Computed values

At the r2SCAN+U+rVV10 level, KCaVCl6 in P-31c, trigonal shows a hole mass (in the ab plane) of 9.6 m_e.
According to r2SCAN+U, VF3 in P21/c, monoclinic has a mean electron effective mass of 14.00 electron masses.
According to r²SCAN, SrSc2Ni3 in P4/mmm, tetragonal has a shear modulus of 34.2 GPa, a Young's modulus of 89.3 GPa, a Poisson ratio of 0.31, a density of 5.47 g/cm³, a hydrostatic bulk modulus of 76.8 GPa and a universal anisotropy index of 0.16.
According to r2SCAN+U, ZnCrSiO5 in P-1, triclinic has an energy above hull of 90 meV/atom and a density of 4.39 g/cm³.
According to r2SCAN shifted to the HSE06 gap + SOC, orthorhombic CsPbCl3 in Pnma has a refractive index at long wavelengths of 1.96, an electronic permittivity of 3.82, a refractive index at 589 nm of 2.13, a birefringence at long wavelengths of 0.030, a birefringence at 589 nm of 0.047 and an onset of direct absorption at 1 per μm of 2.10 eV.
According to r2SCAN+rVV10, Cs2PbHg2Te4 in C2/m, monoclinic has a nearest neighbours (Hg–Te) of 2.76 Å, a nearest neighbours (Pb–Te) of 3.27 Å and a nearest neighbours (Cs–Te) of 3.85 Å.
At the r²SCAN level, LaNi4Ga in P-6m2 (remark: metallic, and in good metals electrons carry most of the heat) shows a bulk over shear modulus of 2.42, a longitudinal sound speed of 5.07 km/s, a transverse sound speed of 2.62 km/s, a mean sound speed of 2.93 km/s, a Debye temperature of 356 K and a minimum lattice thermal conductivity of 0.95 W/(m K).
At the r²SCAN level, CaMgSn in Pnma shows an electrons per atom (filled shells, Sn 5s) of 1.7, a band centre from the Fermi level (filled shells, Sn 5s) of -7.63 eV, an electrons per atom (filled shells, Sn 5p) of 4.5 and a band centre from the Fermi level (filled shells, Sn 5p) of -2.16 eV.
According to r2SCAN+rVV10, NiAu2Bi4 in R-3m, rhombohedral has a mean interband ε2 from 800 to 2500 nm of 58.
At the r²SCAN level, MgPd9Al2 in P4/mmm shows a bulk modulus of 166 GPa.
According to r2SCAN+rVV10, Y4PdTeSe2 in P2/m, monoclinic has a permittivity at 633 nm (ε1) of 1.7 and a permittivity at 633 nm (ε2) of 7.0.
At the r2SCAN+rVV10 level, BaLaCuSe3 in Pnma shows a mean Bader basin volume (Ba) of 27.1 Å³, a mean Bader basin volume (La) of 21.5 Å³, a mean Bader basin volume (Cu) of 15.3 Å³ and a mean Bader basin volume (Se) of 33.8 Å³.
At the r²SCAN level, Co21In2B6 in Fm-3m shows a states at the Fermi level per eV per atom of its element (Co 3d) of 0.99, a states at the Fermi level per eV per atom of its element (In 5s) of 0.056, a states at the Fermi level per eV per atom of its element (In 5p) of 0.21 and a states at the Fermi level per eV per atom of its element (B 2p) of 0.26.
According to r²SCAN, Sr2Ga3Al4Ge in P-4m2, tetragonal has a reflectance (450 nm) of 61 %, a reflectance (550 nm) of 58 %, a reflectance (633 nm) of 55 % and a reflectance (650 nm) of 55 %.
At the r2SCAN+rVV10 level, LiH2F3 in Pnma, orthorhombic shows a nearest neighbours (H–F) of 1.00 Å and a nearest neighbours (Li–F) of 1.98 Å.
According to r²SCAN, Ag4Au4Al in I4/mmm, tetragonal has a colour CIELAB (L*) of 93, a colour CIELAB (a*) of -3, a colour CIELAB (b*) of 17 and a colour CIELAB (C*) of 17.
At the r2SCAN shifted to the HSE06 gap level, Li3CaCrN3 in R-3, rhombohedral shows a refractive index at 589 nm (across c) of 2.69 and a refractive index at 589 nm (along c) of 4.51.
At the r²SCAN level, BaPdIn3 in I4mm, tetragonal shows a width of hyperbolic range of 0.00 eV and a mean interband ε2 from 800 to 2500 nm of 33.
At the r2SCAN shifted to the HSE06 gap level, Bi3(O2)(PO4)3 in C2, monoclinic shows an onset of direct absorption at 1 per μm of 4.81 eV, a computed onset above band gap of 0.26 eV, an onset of direct absorption at 10 per μm of 6.51 eV, a direct absorption at 589 nm of 0.00 per μm and an efficiency of an ideal solar cell 0.5 μm thick by direct absorption of 0.0 %.
According to r²SCAN, Ca2Co2Ni15 in R-3m has a quadrupole coupling size (Co) of 44.6 MHz and a highest NQR line (Co) of 9.56 MHz.
According to r²SCAN, Nb2Mn4Zn3C3 in C2/c, monoclinic has a mean Bader charge (Nb) of 1.39 e, a mean Bader charge (Mn) of 0.74 e, a mean Bader charge (Zn) of -0.37 e and a mean Bader charge (C) of -1.54 e.
According to r2SCAN+rVV10, TlGeVTe3 in P21/m, monoclinic has a states at Fermi level with spin-orbit coupling of 0.16 per eV per atom.
At the r²SCAN level, Cu5Au4Ga in P-1, triclinic (remark: metallic, and in good metals electrons carry most of the heat) shows a bulk over shear modulus of 4.79, a longitudinal sound speed of 3.76 km/s, a transverse sound speed of 1.52 km/s, a mean sound speed of 1.72 km/s, a Debye temperature of 211 K and a minimum lattice thermal conductivity of 0.64 W/(m K).
According to r²SCAN, Au6ZnGa2 in C2/m, monoclinic has a permittivity at 633 nm (ε1) of -23 and a permittivity at 633 nm (ε2) of 16.